DFT results

According to r²SCAN + spin-orbit coupling, iron cobalt copper nitride (FeCo2CuN) in P4/mmm has an orbital moments (spins along a, Cu) of 0.005 μB and an orbital moments (spins along a, N) of 0.002 μB.
According to r2SCAN meta-GGA, hafnium zirconium antimonide (Hf2ZrSb) in Cmcm has a field gradient Vzz (Zr) of -9.88 ×10²¹ V/m², a field gradient's asymmetry (Zr) of 0.01, a quadrupole coupling size (Zr) of 42.0 MHz, a highest NQR line (Zr) of 12.6 MHz, a field gradient Vzz (Sb) of -3.25 ×10²¹ V/m² and a field gradient's asymmetry (Sb) of 0.02.
At the r²SCAN+rVV10 level, thallium technetium chloride (TlTcCl4) in P-1 shows a band centre from the valence band top (filled shells, Cl 3p) of -2.60 eV.
At the r²SCAN+rVV10 level, gold tin selenide (AuSn5Se4) in I4/mmm shows a reflectance (450 nm) of 61 %, a reflectance (550 nm) of 64 %, a reflectance (633 nm) of 61 % and a reflectance (650 nm) of 61 %.
At the r2SCAN meta-GGA level, La2Pd4InGa in P-3m1 shows an electrons per atom (filled shells, La 5d) of 2.0, a band centre from the Fermi level (filled shells, La 5d) of -2.51 eV, an electrons per atom (filled shells, La 4f) of 0.2, a band centre from the Fermi level (filled shells, La 4f) of -2.40 eV, an electrons per atom (filled shells, Pd 4d) of 9.3 and a band centre from the Fermi level (filled shells, Pd 4d) of -3.27 eV.
According to r2SCAN meta-GGA, SrCu2GaAl intermetallic in P4/nmm has a density of 5.43 g/cm³.
According to r2SCAN meta-GGA, Mo3Rh2Pt2 intermetallic in P-1 has a states at the Fermi level of 0.78 per eV per atom.
According to r2SCAN meta-GGA, Sc6In2CO in Fm-3m has a nearest neighbours (Sc–C) of 2.23 Å, a nearest neighbours (Sc–O) of 2.26 Å and a nearest neighbours (Sc–In) of 3.17 Å.
At the r²SCAN+U level, potassium cobalt technetium oxide (KCoTc2O8) in P-3 shows a site moments (Co) of 2.49 μB and a site moments (Tc) of -0.17 μB.
According to r2SCAN meta-GGA, Sr5Si4 in C2/m has a reflectance (450 nm) of 43 %, a reflectance (550 nm) of 43 %, a reflectance (633 nm) of 39 % and a reflectance (650 nm) of 38 %.
At the r2SCAN meta-GGA level, sodium chromium rhodium selenide (Na3CrRh2Se6) in C2/m shows a distance to the next valence band of its spin of 0.00 eV.
At the r²SCAN+rVV10 level, SnSbSe4 in C2/m shows an interband ε2 (0.5 eV) of 0.00, an interband ε2 (0.75 eV) of 0.47, an interband ε2 (1 eV) of 3.4, an interband ε2 (1.25 eV) of 11, an interband ε2 (1.5 eV) of 3.8 and an interband ε2 (2 eV) of 3.8.